{"compound": "Fe solute at the Σ5(210)[001] STGB in fcc Cu", "system": "one impurity atom per 0.86 nm²", "method": "r2SCAN", "remark": "only its sign was checked against measurements", "free-surface minus interface segregation energy per solute atom (Rice-Wang, negative = embrittling), with the most stable site on either fracture surface [eV]": -0.03, "ΔW_sep per unit area with the solute on its preferred fracture surface, at the most stable site [J/m²]": -0.01}
{"compound": "La at the Σ7 (321)[-111] symmetric tilt grain boundary in bcc Mo", "system": "one solute atom per 0.93 nm²", "method": "r2SCAN", "remark": "only its sign was checked against measurements", "Δ(2γ_int) per solute atom in the Rice-Wang model, solute in the as-cleaved position (negative = embrittling) [eV]": -1.95, "change in work of separation per unit area (solute left in its as-cleaved position) [J/m²]": -0.34}